formula & case & functional & remark & oxygen 1s core-level binding energy minus its mean value in the film without defects [eV] \\
\hline
InGaZnO$_{4}$ in a low-density amorphous state at 5.53 g/cm³ & O atom (neighbours In at 2.03 Å (which has 5 O), In at 2.09 Å (6 O), In at 2.16 Å (4 O); 3.35 Å from the defect) at an O vacancy (charge 0; the missing O was bonded to 3 In and 1 Ga; nearest metals In at 1.7 Å, Ga at 1.8 Å, In at 2.4 Å, In at 2.6 Å and Zn at 3.3 Å) & r²SCAN ΔSCF & not checked against measurements; a learned potential made the glass & -1.06 \\